First-principles data

With r²SCAN+rVV10, we obtain for Ge(100)-p(2×2) + 4.7 F/nm², adsorbed on the bare buckled-dimer surface (surface unit cell of 1.28 nm²) (remark: this method missed its lab check on level shifts) a highest occupied energy level of the slab with respect to vacuum of -6.68 eV and a lowest unoccupied state of the slab, referenced to the vacuum level of -5.85 eV. With transition-state theory on HSE06-D3(BJ)//r²SCAN+rVV10, we obtain for Si2H6 adsorbed on methylated amorphous SiO$_{2}$ as a model for SiOCH, with 2.8 Si–CH$_{3}$ nm⁻² and 1.4 OH nm⁻² (10 Pa gas pressure, 1.45 nm² cell) (remark: not checked against measurements; one patch of a glass that a learned potential made; the slab may have a lower form) a log10 of the equilibrium fractional coverage by the intact molecule at 250 °C, ignoring reactions of -6.3. Calculations on the electron-induced dipolar dissociation of gaseous WCl$_{5}$ into Cl⁻ and WCl$_{4}$⁺ with B2GP-PLYP-D3(BJ)//ωB97X-D3(BJ) (remark: not checked against measurements) yield an E$_{th}$ (thermochemical, 0 K) of 7.35 eV. Calculations on one HCl molecule in OSG (SiCOH) with one methyl group per three Si atoms (modeled as Si$_{30}$C$_{10}$O$_{55}$H$_{30}$) with rev-vdW-DF2 on r²SCAN+rVV10 geometries (remark: not checked against measurements; the glass is a bond-switching model) yield an incorporation energy at the lowest-energy site (relative to the isolated gas species, negative if bound, median of 5 supercells) of -0.42 eV. With r²SCAN, we obtain for the 12 O atoms (those within 4 Å of the defect) at an O vacancy (charge 0; the missing O was bonded to 1 In, 1 Ga and 1 Zn; nearest metals Ga at 1.6 Å, In at 2.4 Å, Zn at 2.5 Å, Zn at 2.8 Å and In at 3.0 Å) in a-InGaZnO$_{4}$ cooled at a rate of 270 × 10¹² K/s (remark: not checked against measurements; a learned potential made the glass; it may ionize in a larger cell) an average initial-state O 1s core-level binding energy shift relative to the same atoms in the defect-free structure of 0.05 eV. Calculations on the reaction TiHCl3* → TiCl3* + H* on Al-terminated γ-TiAl(110) with harmonic transition-state theory on r²SCAN+rVV10//rev-vdW-DF2 (remark: the same calculation in rev-vdW-DF2 missed its lab check on barriers; the energy of spin polarization is rev-vdW-DF2's; the slab's lower magnetic state isn't used) yield a common logarithm of the rate constant of the back reaction in s⁻¹ per site, at 300 °C and unit coverages of 8.2. Calculations on the gas-phase reaction GeH3(tBu) → GeH4 + Me2C=CH2 with transition-state theory on ωB97M-V//PBE0-D3(BJ) (remark: not checked against measurements) yield a log10 k∞ (s⁻¹) at 200 °C of -30.7, a log10 k∞ (s⁻¹) at 300 °C of -23.0 and a log10 k∞ (s⁻¹) at 400 °C of -17.5. With scalar-relativistic LDA, we obtain for a pair of neutral K and Rh atoms in vacuum (lowest state found, E(AB) − E(A) − E(B)) (remark: not checked against measurements) an interatomic potential at 2 Å of -1.924 eV and an interatomic potential at 2.2 Å of -1.964 eV. With HSE06, we obtain for nitrogen incorporated in place of oxygen in an amorphous oxide of In, Ga and Zn in the atomic ratio 1:3:2 (O site, first coordination shell in the undefected structure: 2 Ga (1.84, 1.85 Å) + 1 Zn (1.99 Å)) (remark: a learned potential made the glass; not checked against measurements, and a related check on crystals missed; one site in one model) a ΔE for filling V_O with ½N$_{2}$ (q = 0 → -1, E$_{F}$ = E$_{CBM}$, negative if favorable) of -0.11 eV and a ΔE for filling V_O with ½N$_{2}$ (q = +2 → -1, E$_{F}$ = E$_{CBM}$, negative if favorable) of -1.08 eV. With RPBE + harmonic transition-state theory on rescaled r²SCAN geometries and vibrations, we obtain for O migration by the interstitial mechanism in RhAl (Pm-3m) (under 1 bar of O2, as if the solution stayed dilute and no compound formed) (remark: not checked against measurements) a log₁₀[Φ/(atoms m⁻¹ s⁻¹)] at 100 °C of 6.3, a log₁₀[Φ/(atoms m⁻¹ s⁻¹)] at 400 °C of 11.5 and a log₁₀[Φ/(atoms m⁻¹ s⁻¹)] at 800 °C of 14.0. Calculations on the aqueous cleavage of the Ge-Si bond of Ge(OSiH3)2(SiH3)-SiH3 (a cluster model of SiGe under its native oxide) by F⁻ (3 additional explicit H₂O, etchant at 1 mol L⁻¹, associative reaction path) with r²SCAN-D4/SMD//B3LYP-D4 (remark: this method missed its lab check; B3LYP-D4 and ωB97M-V disagree, so the saddle may be misplaced; ωB97M-V's barriers for Ge and SiGe are far above those from measured etch rates) yield a Δ‡G at 25 °C (greatest increase from the reactants or any preceding local minimum) of 132.1 kJ/mol and a log10 of the pseudo-first-order Eyring rate constant per bond in s⁻¹ at 25 °C and 1 mol/L etchant of -10.4. Calculations on a pair of neutral Ne and Ni atoms in vacuum (energy: CM frame, scattering: classical, potential: repulsive part, state: lowest found) with scalar-relativistic LDA (remark: not checked against measurements) yield a transport cross-section σ$_{tr}$ at E = 100 eV of 2.46 Å², a transport cross-section σ$_{tr}$ at E = 300 eV of 1.41 Å², a transport cross-section σ$_{tr}$ at E = 1000 eV of 0.676 Å² and a transport cross-section σ$_{tr}$ at E = 3000 eV of 0.314 Å².